First-principles data

Formula & Symmetry & Theory & Remark & Energy of mixing from MgLaZnIn and MgLaCdIn in the F-43m structure [meV/atom] \\
\hline
tetragonal ordered MgZn0.5Cd0.5LaIn & P-4m2 & rev-vdW-DF2 & doubtful: it includes the strain energy of another functional's geometry & -1.446 \\